- Pt (I4/mmm, No. 139): SCAN density of electronic states g(E) within roughly 0.2 eV on either side of the Fermi level 0.938 states/eV per atom, mean carrier speed at the Fermi energy 7.773 10⁵ m/s
- FePt (Amm2): PBEsol lowest optical phonon frequency at Γ (imaginary shown as negative) 93.56 cm^-1